At the ωB97M-V//PBE0-D3(BJ) level, the gas-phase reaction Li(iPr-amd) + H2O → Li(OH) + HiPr-amd (iPr-amd: N,N'-diisopropylacetamidinato) (remark: not checked against measurements; the saddle lies below the separated products; the reactants first form a complex; the barrier from the reactants' complex may be much higher) shows a ΔH^‡ at 298 K for one step, referenced to isolated reactants of -63.6 kJ mol⁻¹, a one-step Gibbs free energy barrier at 298 K and 1 bar relative to the separated reactants of -16 kJ mol⁻¹, a one-step Gibbs free energy barrier at 500 K and 1 bar relative to the separated reactants of 16 kJ mol⁻¹ and a one-step Gibbs free energy barrier at 700 K and 1 bar relative to the separated reactants of 49 kJ mol⁻¹.
According to ωB97M(2)//PBE0-D3(BJ), the gas-phase reaction CH3N(CH3)CH2CH2NCH2 → HN(CH3)2 + CH2CHNCH2 (remark: the same calculation in ωB97M-V missed its lab check on main-group barriers) has an activation enthalpy at 298 K (one step) of 230.0 kJ mol⁻¹.
At the CCSD(T)//ωB97X-D3(BJ) level, the gas-phase ligand exchange MoO2I2 + Si2H6 → MoH(O)2I + SiH3SiH2I (remark: not checked against measurements; its basis overbinds saddles with such heavy atoms, so the barrier is probably too low) shows an enthalpy of the singlet transition state relative to the separated reactants at 298 K of 109.3 kJ mol⁻¹.
According to PW6B95-D3(BJ)//ωB97X-D3(BJ), the bimolecular oxidative-addition reaction between IrCl(CO)2(g) and SiH2Cl2(g) producing Ir(SiH2Cl)Cl2(CO)2(g) (remark: the same calculation in ωB97M-V missed its lab check on activation energies) has an enthalpy of the singlet transition state relative to the separated reactants at 298 K of -38.1 kJ mol⁻¹.
At the r2SCAN+rVV10//PBE0-D3(BJ) level, the gas-phase reaction SiF3N(CH3)2 → CH3NCH2 + SiHF3 (remark: the same calculation in ωB97M-V missed its lab check on main-group barriers) shows an activation enthalpy at 298 K (one step) of 312.9 kJ mol⁻¹.
According to r2SCAN-D4//PBE0-D3(BJ), the gas-phase reaction Ir(C5Me5)(chd) + NH3 → Ir(NH2)(chd) + C5Me5H (chd: 1,3-cyclohexadiene) (remark: not checked against measurements; the saddle lies below the separated products; the barrier from the reactants' complex may be much higher) has a ΔH^‡ at 298 K for one step, referenced to isolated reactants of 147.1 kJ mol⁻¹.
At the r2SCAN-D4//PBE0-D3(BJ) level, the gas-phase reaction GeCl3(OiPr) → GeCl3(OH) + propene (remark: not checked against measurements) shows an enthalpy of activation at 298 K (one step) of 201.6 kJ mol⁻¹.
According to CCSD(T)//PBE0-D3(BJ), the gas-phase reaction Y(OEt)3 + H2O → Y(OH)(OEt)2 + EtOH (remark: not checked against measurements; the saddle lies below the separated products; the reactants first form a complex; the barrier from the reactants' complex may be much higher) has a ΔH^‡ at 298 K for one step, referenced to isolated reactants of -78.8 kJ mol⁻¹.
According to r2SCAN-D4//PBE0-D3(BJ), the gas-phase reaction Rh(iPr-amd)(C2H4)2 + H2 → RhH(C2H4)2 + HiPr-amd (iPr-amd: N,N'-diisopropylacetamidinato) (remark: not checked against measurements; the saddle lies below the separated products; oxidative addition wasn't searched) has a ΔH^‡ at 298 K for one step, referenced to isolated reactants of 59.5 kJ mol⁻¹.
According to PW6B95-D3(BJ)//ωB97X-D3(BJ), the protonolysis reaction TaCl5 + CH3CH(CH3)OH → Ta(CH3CH(CH3)O)Cl4 + HCl in the gas phase (remark: the same calculation in ωB97M-V missed its lab check on activation energies) has an enthalpy of the singlet transition state relative to the separated reactants at 298 K of -15.7 kJ mol⁻¹.
At the ωB97M-V//ωB97X-D3(BJ) (ωB97X-V for some structures) level, the bimolecular oxidative-addition reaction between Ru(C6H6)(g) and CH3OH(g) producing RuH(C6H6)(CH3O)(g) (remark: this method missed its lab check on activation energies) shows an enthalpy of the singlet transition state relative to the separated reactants at 298 K of 4.0 kJ mol⁻¹.
At the RPBE//PBE0-D3(BJ) level, the gas-phase reaction SiCl3N(CH3)2 → CH3NCH2 + SiHCl3 (remark: the same calculation in ωB97M-V missed its lab check on main-group barriers) shows an activation enthalpy at 298 K (one step) of 284.0 kJ mol⁻¹.